Calculated properties

The reaction B-O + HCl → B-Cl + H-O of one molecule with one B-O bond in borosilicate glass with an atomic ratio B:Si = 4:15 (modeled as Si30B8O72) (single site picked for low TS energy, d(B–O) = 1.37 Å, attacked B coordination 3 O, leaving O coordination 1 B + 1 Si, ∠B–O–Si = 130°) was studied in transition-state theory on r2SCAN+rVV10 (remark: not checked against measurements; the glass is a bond-switching model; may be several orders of magnitude too high; the attacked bond doesn't fully break; no tunnelling or back reaction), where its log10(k/s⁻¹) at 25 °C, with the molecule already next to the bond equals -2.5 and its log₁₀ of the pseudo-first-order rate constant per bond in s⁻¹, in equilibrium with gas at 1 bar and 25 °C equals -2.6.
Within RPBE on r2SCAN geometries, a vanadium-for-aluminum substitution in copper dialuminide (I4/mcm, tetragonal) (remark: not checked against measurements) is found to have a defect formation energy of dissolved V, chemical potentials fixed by bulk V and bulk Al of 0.62 eV.